DFT results

Formula; Symmetry; Case; Theory; Remark; Result
YAG (Y3Al5O12); Ia-3d; vanadium (V, which isn't a vacancy) on Y's site; r²SCAN with HSE06 band edges; "less sure for a partly filled d or f shell; the host's gap may be too narrow; this method missed its lab check"; "(+2/+1) defect level above the top of the valence band 1.20 eV; (+2/+1) defect level below the bottom of the conduction band 5.06 eV; (+1/0) defect level above the top of the valence band 2.19 eV; (+1/0) defect level below the bottom of the conduction band 4.06 eV; (0/-1) defect level above the top of the valence band 4.57 eV; (0/-1) defect level below the bottom of the conduction band 1.68 eV"
CdI2-type hafnium disulfide; -; tellurium incorporated on the sulfur sublattice; DD-RSH-CAM; -; "(+4/0) defect level above the top of the valence band 0.50 eV; (+4/0) defect level below the bottom of the conduction band 1.57 eV"
baddeleyite (zirconia); -; vanadium incorporated on the zirconium sublattice, net spin 1 μB at charge 0 and 2 μB at charge -1; DD-r²SCAN; -; "(0/-1) defect level above the top of the valence band 2.66 eV; (0/-1) defect level below the bottom of the conduction band 3.35 eV"
rutile magnesium fluoride; P4₂/mnm; iron interstitial defect; r²SCAN with HSE06 band edges; "a lower state may be missing; less sure for a partly filled d or f shell; the host's gap may be too narrow; the guest may have taken a host atom's site"; "(+1/-1) defect level above the top of the valence band 8.06 eV; (+1/-1) defect level below the bottom of the conduction band 1.41 eV"
beta-Si3N4; P63/m; C on Si's site next to a vacancy of N, on the N site with 3 Si neighbours at a mean 1.73 Å, net spin 0 μB at charge +1 and 1 μB at charge 0; DD-r²SCAN; -; "(+1/0) defect level above the top of the valence band 3.55 eV; (+1/0) defect level below the bottom of the conduction band 3.40 eV"
BiSbTe₃; P2/m; carbon interstitial defect, an ordered alloy; HSE06; "an unsure finite-size correction; a lower state may be missing; spin-orbit coupling matters here, and is left out; a charge may not be stable; this method missed its lab check"; "(+4/+3) defect level above the top of the valence band 0.05 eV; (+4/+3) defect level below the bottom of the conduction band 0.59 eV"
ScAl7N8; Cm; interstitial Si, an ordered alloy; HSE06; "a lower state may be missing; not converged with the cell's size; the host's gap may be too narrow; this method missed its lab check"; "(0/-1) defect level above the top of the valence band 3.70 eV; (0/-1) defect level below the bottom of the conduction band 1.64 eV"
zinc blende GeSi; -; tantalum incorporated on the silicon sublattice; DD-RSH-CAM; "spin-orbit coupling matters here, and is left out; less sure for a partly filled d or f shell"; "(0/-1) defect level above the top of the valence band 0.61 eV; (0/-1) defect level below the bottom of the conduction band 0.40 eV"
low quartz (silica); -; pair made of a lithium interstitial defect and zirconium incorporated on the silicon sublattice, net spin 0 μB at charge +1 and 1 μB at charge 0; r2SCAN; this method missed its lab check; "(+1/0) defect level above the top of the valence band 5.27 eV; (+1/0) defect level below the bottom of the conduction band 1.33 eV"
IGZO (InGaZnO₄); P2/m; pair made of a hydrogen interstitial defect and nitrogen incorporated on the oxygen sublattice, with its cations ordered, on the O site with 2 Ga + 2 Zn neighbours at a mean 2.03 Å, net spin 1 μB at charge +1 and 0 μB at charge 0, in a metastable form at charge 0; DD-r²SCAN; "one charge is never the lowest (negative U); the pair isn't bound at some charges"; "(+1/0) defect level above the top of the valence band 2.11 eV; (+1/0) defect level below the bottom of the conduction band 1.97 eV"
anatase TiO2; I41/amd; N on O's site, net spin 0 μB at charge +1 and 1 μB at charge 0, in a metastable form at charge +1; HISS; "one charge is never the lowest (negative U); a lower electronic state was found; the host itself traps this carrier about as well; this method missed its lab check"; "(+1/0) defect level above the top of the valence band 0.98 eV; (+1/0) defect level below the bottom of the conduction band 3.48 eV"
β-Ga2O3; C2/m; Be on Ga's site next to a vacancy of O, on the Ga site with 6 O neighbours at a mean 2.00 Å and the O site with 3 Ga neighbours at a mean 1.87 Å, net spin 1 μB at charge 0 and 0 μB at charge -1, in a metastable form at charge 0; DD-r²SCAN; one charge is never the lowest (negative U); "(0/-1) defect level above the top of the valence band 3.15 eV; (0/-1) defect level below the bottom of the conduction band 2.39 eV"